Simulation summary

Boltzmann equation in r2SCAN+U gives tetragonal MgNiO₂ (I4₁/amd, tetragonal) a κC/(κP + κC) at T = 300 K (r2SCAN+U phonon BTE) of 1.28 % and an average phonon linewidth-to-frequency ratio at 300 K from the Boltzmann transport equation with r2SCAN+U of 1.02 %.

Boltzmann equation in r2SCAN+U gives tetragonal NiRhTeO₆ (P4₂nm, tetragonal) a κC/(κP + κC) at T = 300 K (r2SCAN+U phonon BTE) of 1.09 % and an average phonon linewidth-to-frequency ratio at 300 K from the Boltzmann transport equation with r2SCAN+U of 0.77 %.

Boltzmann equation in r2SCAN+U predicts that monoclinic Zn₂Ni₃O₈ (C2/m, monoclinic) has a κC/(κP + κC) at T = 300 K (r2SCAN+U phonon BTE) of 1.75 %, a lattice thermal conductivity anisotropy κ_max/κ_min at 300 K (r2SCAN+U) of 1.7, a lowest directional κL at 300 K (r²SCAN+U) of 12.72 W/m·K, a mean fractional phonon linewidth ⟨Γ/ω⟩ at T = 300 K from r²SCAN+U of 1.1 % and an orientation-averaged phonon thermal conductivity at T = 300 K from r²SCAN+U Boltzmann transport calculations of 17.47 W/m·K.

Boltzmann equation in r2SCAN+U gives orthorhombic HfVO₃ (Cmcm, orthorhombic) a κC/(κP + κC) at T = 300 K (r2SCAN+U phonon BTE) of 1.00 % and an average phonon linewidth-to-frequency ratio at 300 K from the Boltzmann transport equation with r2SCAN+U of 1.10 %.

Boltzmann equation in r2SCAN+U predicts that Y5Mo2O12 (C2) has a κC/(κP + κC) at T = 300 K (r2SCAN+U phonon BTE) of 37.00 % and an average phonon linewidth-to-frequency ratio at 300 K from the Boltzmann transport equation with r2SCAN+U of 7.40 %.

Boltzmann equation in r2SCAN+U predicts that rhombohedral La₇Mo₇O₃₀ (R3̄, rhombohedral) has a κC/(κP + κC) at T = 300 K (r2SCAN+U phonon BTE) of 24.10 % and an average phonon linewidth-to-frequency ratio at 300 K from the Boltzmann transport equation with r2SCAN+U of 2.60 %.

Boltzmann equation in r2SCAN+U predicts that GdMo5O8 (P21/c) has a κC/(κP + κC) at T = 300 K (r2SCAN+U phonon BTE) of 12.18 % and an average phonon linewidth-to-frequency ratio at 300 K from the Boltzmann transport equation with r2SCAN+U of 1.23 %.

Boltzmann equation in r2SCAN+U gives hexagonal CuBe₂CoO₄ (P6₃/mmc, hexagonal) a κC/(κP + κC) at T = 300 K (r2SCAN+U phonon BTE) of 0.17 %, a lattice thermal conductivity anisotropy κ_max/κ_min at 300 K (r2SCAN+U, BTE) of 2.69, a lowest directional κL at 300 K (r2SCAN+U, phonon BTE) of 55.94 W/m·K, an average phonon linewidth-to-frequency ratio at 300 K from the Boltzmann transport equation with r2SCAN+U of 0.58 % and a κl,avg at T = 300 K from r²SCAN+U of 118.9 W/m·K.